Relaxed structures from a DFT study of a Ga vacancy near the interface of SiO2 on GaN(1-100)

They can include metastable forms and reference structures, such as a clean host or a free molecule. Learned potentials proposed many of the starting structures, and made any amorphous part.

A periodic cell (Ga159H8N160O140Si70, charge +1), relaxed in HSE06:
537
Lattice="12.7344 10.3688 0 -12.7344 10.3688 0 -0.7418 0.9081 25.2844" pbc="T T T"
N -1.848 4.889 0.382
N -1.829 15.331 0.396
Ga -1.839 2.783 0.584
N 4.583 4.802 0.635
Ga 1.403 8.026 0.601
N -1.916 9.733 0.62
N 10.844 9.934 0.646
N 1.457 10.005 0.612
N -11.272 10.065 0.595
N 4.528 15.178 0.646
Ga -1.824 18.312 0.62
Ga 1.368 18.431 0.586
Ga 1.42 2.79 0.7
N -5.046 4.61 0.711
N 1.41 4.74 0.682
Ga 7.738 8.019 0.691
N -4.988 14.894 0.674
N 1.353 15.029 0.718
Ga -5.08 7.92 0.837
Ga -8.224 8.023 0.834
Ga 4.565 8.026 0.803
N -8.111 9.978 0.839
N 4.618 9.985 0.828
Ga -4.983 12.976 0.799
Ga 1.336 13.081 0.819
Ga -8.12 13.219 0.798
Ga 4.561 13.226 0.817
N -5.058 9.876 0.948
N 7.693 9.999 0.91
Ga 7.705 13.055 0.953
Ga -1.818 7.853 1.123
Ga -0.308 15.804 1.419
Ga -0.227 0.253 1.489
Ga -0.211 5.378 1.52
Ga -0.183 10.668 1.499
Ga -3.337 15.714 1.485
N -0.237 2.23 1.563
Ga -3.446 5.324 1.607
Ga 6.209 5.383 1.631
Ga 2.994 5.46 1.602
Ga 2.917 15.819 1.608
N -3.419 17.7 1.619
N -0.191 17.779 1.563
N -0.126 7.318 1.659
N 6.162 7.335 1.68
N 2.917 7.404 1.669
Ga -3.405 10.49 1.696
Ga -9.75 10.633 1.695
Ga 2.997 10.613 1.711
Ga 9.346 10.596 1.72
N -9.732 12.585 1.679
N 2.975 12.554 1.722
N 9.402 12.57 1.721
Ga 6.111 15.752 1.684
N 2.876 17.766 1.677
N -6.657 7.316 1.772
N -3.472 7.256 1.789
Ga 6.141 10.623 1.841
O -3.508 12.364 1.833
N -6.572 12.532 1.788
N 6.09 12.565 1.847
Ga -6.596 10.6 1.854
N -0.234 15.114 3.312
Ga -0.227 2.803 3.429
N -0.234 4.768 3.374
N 2.975 4.794 3.437
Ga 9.343 7.968 3.443
N -0.213 9.95 3.362
Ga -0.197 13.159 3.374
N -3.39 15.105 3.377
N 2.96 15.154 3.446
Ga -0.215 18.376 3.398
N -0.211 20.351 3.367
Ga -3.371 2.801 3.543
Ga 2.979 2.837 3.502
N -3.396 4.751 3.458
Ga -0.165 7.99 3.506
Ga 2.955 7.997 3.509
Ga 6.165 7.972 3.516
N -3.382 9.905 3.525
N 9.348 9.936 3.519
N -9.772 9.964 3.499
N 2.963 9.951 3.511
Ga -3.386 13.176 3.525
Ga 2.972 13.201 3.53
N -6.573 15.141 3.475
N 6.137 15.142 3.519
Ga 2.914 18.372 3.507
Ga -6.62 7.976 3.586
Ga -3.432 7.955 3.603
N -6.591 9.925 3.627
N 6.144 9.926 3.609
Ga -6.563 13.195 3.572
Ga 6.139 13.195 3.627
N -1.767 12.524 4.342
Ga -1.796 15.762 4.311
Ga 1.331 15.777 4.331
N -1.775 2.17 4.417
N 1.363 2.195 4.373
Ga -4.99 5.394 4.425
Ga -1.793 5.398 4.376
Ga 1.366 5.402 4.359
Ga 4.564 5.418 4.396
N 7.767 7.347 4.414
N -1.772 7.354 4.417
N 1.38 7.355 4.442
N 4.548 7.363 4.422
Ga -11.385 10.604 4.371
Ga -1.774 10.569 4.38
Ga 1.358 10.599 4.379
Ga 10.959 10.58 4.382
N 1.352 12.549 4.383
N -8.179 12.555 4.437
Ga -4.956 15.771 4.368
Ga 4.526 15.791 4.421
N -1.784 17.718 4.365
N 1.328 17.73 4.408
N -5.017 7.34 4.485
N -8.235 7.367 4.456
Ga -8.203 10.6 4.466
Ga -4.971 10.583 4.463
Ga 4.542 10.59 4.468
Ga 7.765 10.576 4.456
N -4.961 12.535 4.454
N 4.533 12.544 4.477
N 7.767 12.537 4.457
Ga -1.796 2.812 6.248
Ga 1.364 2.817 6.221
N -1.8 4.771 6.217
N 1.364 4.774 6.201
N 4.562 4.779 6.232
N 10.948 9.945 6.217
N -11.37 9.96 6.208
N -1.785 9.95 6.219
N 1.364 9.956 6.213
Ga -1.792 13.186 6.208
Ga 1.357 13.194 6.224
N -4.973 15.141 6.216
N -1.801 15.137 6.171
N 1.355 15.145 6.185
Ga -1.785 18.357 6.215
Ga 1.356 18.37 6.246
N -4.981 4.765 6.255
Ga -8.211 8.004 6.291
Ga -4.999 7.997 6.311
Ga -1.776 7.995 6.27
Ga 1.382 8.002 6.278
Ga 4.551 7.997 6.269
Ga 7.758 7.99 6.252
N -4.978 9.947 6.282
N 4.542 9.947 6.279
N 7.756 9.943 6.275
N -8.194 9.955 6.279
Ga -8.176 13.195 6.263
Ga -4.974 13.19 6.272
Ga 4.549 13.193 6.29
Ga 7.762 13.179 6.285
N 4.549 15.146 6.252
Ga 2.958 5.414 7.141
N -0.225 12.546 7.139
N 2.941 12.549 7.148
N -9.78 12.552 7.139
Ga -6.566 15.781 7.146
Ga -3.378 15.775 7.138
Ga -0.226 15.782 7.136
Ga 2.938 15.788 7.142
N -3.369 17.726 7.147
N -0.214 2.177 7.155
Ga -3.383 5.405 7.17
Ga -0.214 5.41 7.16
N -6.609 7.362 7.191
N -3.373 7.359 7.17
N -0.194 7.364 7.215
N 2.961 7.367 7.209
N 6.151 7.362 7.165
Ga -9.793 10.596 7.164
Ga -6.59 10.596 7.168
Ga -3.374 10.594 7.159
Ga -0.208 10.592 7.16
Ga 2.947 10.594 7.167
Ga 6.149 10.588 7.166
Ga 9.362 10.586 7.156
N -3.372 12.55 7.16
N 6.158 12.546 7.172
N 9.355 12.545 7.186
N -6.574 12.552 7.162
Ga 6.152 15.78 7.169
N -0.211 17.733 7.195
N 2.931 17.74 7.209
Ga -0.211 20.957 7.155
Ga -0.225 2.822 8.984
N -3.384 4.772 9.006
N -0.22 4.781 8.996
N 2.954 4.782 8.97
Ga -6.604 8.006 9.025
Ga -3.366 8.006 9.002
Ga 6.144 8.002 9.005
N -9.782 9.961 8.99
N -6.593 9.956 8.986
N -3.383 9.962 8.986
N -0.207 9.954 8.987
N 2.953 9.958 8.991
N 6.143 9.952 8.984
N 9.352 9.959 8.985
Ga -9.775 13.193 8.967
Ga -6.572 13.2 8.991
Ga -3.39 13.194 9.008
Ga -0.23 13.195 8.972
Ga 2.956 13.194 8.972
Ga 6.162 13.196 9.001
Ga 9.341 13.189 9.028
N -3.382 15.142 8.981
N 6.163 15.149 9.002
N -6.564 15.152 8.985
N -0.225 15.15 8.977
N 2.948 15.151 8.97
Ga -3.364 18.372 8.979
Ga -0.187 18.373 9.05
N -0.208 20.322 8.984
Ga -0.178 8.006 9.07
Ga 2.96 8.013 9.065
Ga 2.944 18.384 9.064
N -1.801 2.19 9.941
N 1.368 2.17 9.86
Ga -4.972 5.396 9.941
Ga 1.372 5.444 9.913
Ga 4.558 5.431 9.873
N 7.766 7.349 9.855
N -4.975 7.35 9.864
Ga -11.36 10.572 9.933
Ga -8.189 10.586 9.909
Ga -4.999 10.617 9.873
Ga -1.791 10.601 9.906
Ga 1.377 10.572 9.935
Ga 4.549 10.583 9.908
Ga 7.737 10.613 9.871
Ga 10.944 10.598 9.905
N -8.171 12.546 9.864
N 1.361 12.537 9.853
N 4.561 12.544 9.867
N -4.992 12.573 9.941
N -1.804 12.56 9.928
Ga -4.964 15.765 9.928
Ga -1.808 15.773 9.94
Ga 1.363 15.814 9.903
Ga 4.548 15.799 9.88
N -1.785 17.726 9.943
Ga -1.805 5.402 9.956
N -8.197 7.381 9.986
N -1.781 7.357 9.954
N 4.553 7.381 9.98
N 7.739 12.569 9.953
N 1.403 7.39 10.082
N 1.39 17.759 10.075
Ga 1.371 2.866 11.639
Ga -4.965 8.032 11.648
Ga 7.774 8.03 11.639
Ga 1.374 13.233 11.632
N 1.36 4.829 11.722
N 4.558 4.799 11.673
N -1.788 9.948 11.717
N 10.948 9.948 11.718
N -8.205 9.954 11.726
N -5.015 9.976 11.669
N 4.532 9.952 11.725
N 7.721 9.973 11.667
Ga -8.185 13.211 11.663
Ga 4.552 13.207 11.668
N 1.36 15.195 11.709
N 4.556 15.164 11.679
Ga -1.794 2.841 11.78
N -4.953 4.769 11.797
N -1.829 4.79 11.805
Ga -8.165 8.019 11.849
Ga -1.776 8 11.775
Ga 4.578 8.019 11.846
N -11.351 9.926 11.752
N 1.383 9.925 11.755
Ga -5.021 13.198 11.807
Ga -1.797 13.213 11.766
Ga 7.712 13.195 11.817
N -4.945 15.14 11.79
N -1.829 15.16 11.789
Ga -1.776 18.369 11.766
Ga 1.414 8.007 12.019
Ga 1.407 18.376 12.011
N -9.789 12.594 12.514
N 2.947 12.586 12.512
N -0.167 2.139 12.617
N -6.487 7.33 12.609
N 6.253 7.329 12.604
N -3.415 7.42 12.644
Ga -3.41 10.577 12.586
Ga 9.325 10.575 12.585
N -3.398 12.51 12.629
N -0.17 12.513 12.599
N 9.337 12.508 12.638
Ga -6.588 15.744 12.64
N -3.412 17.792 12.639
Ga 2.986 5.409 12.66
Ga -6.603 10.544 12.661
Ga -0.205 10.546 12.681
Ga 6.135 10.54 12.661
Ga -9.779 10.613 12.712
Ga 2.959 10.607 12.712
N -6.644 12.508 12.718
N 6.091 12.503 12.726
Ga -0.216 15.736 12.737
Ga 6.141 15.742 12.651
Ga 2.979 15.77 12.659
Ga -0.203 20.909 12.686
Ga -3.397 5.441 12.801
Ga -0.215 5.362 12.756
Ga -3.388 15.814 12.8
N -0.242 7.321 12.907
N -0.244 17.688 12.897
N 3.105 7.371 13.105
N 3.099 17.733 13.099
H -3.363 12.779 13.612
H 9.364 12.774 13.622
O 2.876 4.443 14.156
Si 6.379 7.963 14.249
Si -3.516 8.178 14.25
O -6.633 9.537 14.181
O 6.101 9.531 14.18
O -3.57 9.77 14.181
O 9.159 9.771 14.18
H -9.864 10.281 14.193
H 2.882 10.264 14.193
Si 0.033 13.132 14.226
Si -9.847 13.227 14.157
Si 2.888 13.216 14.156
O -0.169 14.712 14.234
O -6.765 14.779 14.165
O 2.876 14.8 14.153
O 5.967 14.775 14.175
Si -3.513 18.548 14.247
Si 0.035 2.75 14.25
O -0.198 4.328 14.251
Si -6.359 7.968 14.253
O -0.24 9.623 14.256
Si -6.991 13.211 14.319
Si 5.749 13.205 14.33
O -0.22 19.978 14.256
Si -0.587 8.085 14.505
Si -0.581 18.444 14.504
O -3.292 5.062 14.579
O -3.227 15.456 14.58
O 1.507 2.294 14.781
O 1.497 12.647 14.76
O -8.469 12.714 14.805
O 4.268 12.706 14.811
O -7.525 7.089 14.943
O 5.214 7.082 14.94
Si 3.643 7.5 14.888
O -4.904 7.603 14.886
O 7.835 7.597 14.88
O -2.127 7.754 14.931
Si 3.634 17.861 14.875
O -2.124 18.131 14.929
O -1.122 12.342 15.032
O -1.069 1.912 15.076
O -6.089 12.556 15.449
O 6.674 12.559 15.451
O -9.053 8.93 15.665
O 3.713 8.929 15.697
O 0.171 17.757 15.746
O 2.85 6.473 15.841
O 0.173 7.415 15.752
O 2.855 16.828 15.832
Si -3.387 4.74 16.146
Si -3.363 15.157 16.153
O -4.834 14.581 16.444
O -2.391 3.542 16.548
O -4.862 4.219 16.522
Si -1.378 2.324 16.603
Si -1.36 12.742 16.575
O -2.326 14.004 16.617
Si -5.455 13.158 16.798
Si 7.249 13.151 16.834
O -4.437 11.968 17.091
O -3.066 5.884 17.238
O 8.248 11.966 17.203
O 0.074 13.131 17.19
O 0.002 2.789 17.283
Si -8.843 9.192 17.267
Si 3.918 9.178 17.303
O -3.164 16.323 17.253
Si 0.12 7.625 17.366
O -1.931 11.493 17.421
Si 0.114 17.966 17.364
Si 2.784 6.436 17.47
O 10.765 11.464 17.462
Si 2.801 16.807 17.461
O 0.463 9.187 17.58
O -9.939 10.325 17.639
O 0.423 19.539 17.568
O 2.837 10.328 17.674
O 1.241 6.6 17.929
O -9.105 7.74 17.949
O 1.26 16.964 17.922
O 3.613 7.731 17.976
O 5.302 9.625 18.038
O -7.45 9.658 17.975
O 3.43 5.12 18.135
O -6.382 13.418 18.078
O 6.246 13.391 18.06
O 3.463 15.505 18.141
O -1.249 7.381 18.164
Si -3.362 11.548 18.169
O -1.238 17.679 18.169
Si 9.362 11.585 18.262
Si -11.291 10.011 18.475
Si 1.476 10.029 18.495
Si -2.608 6.625 18.582
Si -2.626 16.993 18.616
O -3.743 10.12 18.727
Si 0.467 12.919 18.737
Si 0.441 2.537 18.814
O 8.989 10.191 18.899
O -3.826 7.59 19.011
O -11.949 11.352 19.043
O 0.814 11.378 19.031
O 1.707 13.836 19.038
O 1.699 3.444 19.087
O -3.757 18.021 19.129
Si 3.131 4.054 19.323
O -3.319 12.687 19.323
Si 3.119 14.464 19.339
O 9.458 12.786 19.353
O -8.53 13.234 19.387
Si -6.951 12.977 19.511
Si 5.769 12.989 19.538
O 4.194 13.289 19.512
Si -7.101 9.901 19.562
Si 5.64 9.892 19.628
Si -4.192 8.967 19.734
O 1.859 9.079 19.724
O -0.751 13.418 19.655
O 1.863 19.407 19.673
O -0.72 3.024 19.809
O -6.646 11.429 19.78
O 6.044 11.44 19.832
Si 8.562 9.007 19.881
O -2.33 16.058 19.924
O -2.294 5.784 19.956
O -5.79 9.031 20.015
O 6.947 9.039 20.095
Si -2.083 12.87 20.353
Si -2.104 2.548 20.468
O -8.412 9.659 20.499
O 4.325 9.622 20.563
O 6.516 13.821 20.722
O 3.123 4.731 20.779
Si -9.791 8.851 20.838
O -1.722 11.359 20.804
O -6.305 13.781 20.763
O 3.014 15.177 20.774
O 3.373 7.279 20.948
Si 2.944 8.813 20.87
O 10.861 11.419 20.987
O 3.409 17.704 20.979
O -3.24 9.15 21.063
O -4.564 5.458 21.19
O 9.433 9.2 21.246
O -4.556 15.7 21.204
Si -2.956 5.268 21.34
O 5.499 5.799 21.277
Si -2.941 15.536 21.336
O 5.443 16.138 21.269
O -2.56 3.704 21.517
Si 3.897 5.901 21.534
O -2.543 13.951 21.455
Si 3.846 16.293 21.547
Si -1.94 9.979 21.577
Si -6.018 15.137 21.583
Si 6.722 15.185 21.55
O -0.624 9.028 21.686
O -0.669 19.475 21.746
Si -2.015 20.396 21.801
O -10.659 9.232 22.134
O 2.072 9.137 22.195
O -2.413 6.078 22.721
O -2.374 16.255 22.695
Si 0.577 9.305 22.777
Si 0.589 19.733 22.767
O 3.479 5.775 23.107
O -2.223 10.507 23.085
O 0.3 10.881 23.135
O -12.387 10.951 23.099
O 3.399 16.156 23.112
O -6.016 14.978 23.213
O 6.77 15.038 23.172
O 10.57 10.565 23.308
O 8.21 11.075 23.837
O -4.627 10.425 23.876
O -7.285 10.989 23.911
O 5.416 11.071 23.892
O -10.079 11.31 23.866
O 2.609 11.267 23.863
O -4.486 17.007 23.911
O -4.56 6.688 23.951
O -7.177 6.743 24.112
Si -2.979 6.669 24.122
O 0.396 8.44 24.141
Si -2.862 16.963 24.107
O 0.544 18.864 24.122
O 5.633 6.777 24.154
N -2.898 13.816 24.161
Si -5.807 16.204 24.247
O -2.399 18.49 24.241
Si -5.881 5.84 24.266
Si -3.116 10.069 24.279
Si 9.734 11.466 24.298
Si -11.617 11.699 24.265
Si 1.082 11.655 24.288
O -2.693 2.675 24.367
O 0.821 2.895 24.369
Si 4.043 6.586 24.373
Si 3.973 16.958 24.379
O -9.278 8.08 24.546
O 3.457 8.056 24.535
O -2.757 8.352 24.473
H 6.975 8.763 24.456
Si -8.663 11.638 24.521
Si 4.022 11.661 24.511
N -2.121 13.118 24.462
O 0.751 13.208 24.463
H -5.849 8.513 24.642
Si -5.822 11.302 24.561
Si 6.848 11.54 24.551
O -5.432 12.839 24.627
O -8.501 13.225 24.565
O 4.054 13.253 24.56
O 6.906 13.114 24.674
H 0.691 5.974 24.999
H 0.65 16.167 25.007
